Within LDA, VIr5 [Cmmm] (remark: doubtful: it includes the strain energy of another functional's geometry) is found to have a formation energy of -0.32 eV/atom.

MgVO2 [C2/m] (+2% uniaxial strain along [100], other dimensions held) was studied in WC, where its magnetic moment per atom equals 0.00 Bohr magnetons per atom.